DFT results

## SiC (P63mc), slip by 1/3[2-1-10] on (0001), 4H polytype, in the shuffle set, under 2% tensile biaxial strain in the plane
r2SCAN results
remark: not checked against measurements
γus (normal and lateral relaxation): 4041 mJ/m²
u_max/u_slip on the γ-line, relaxed both normal to the plane and sideways: 0.5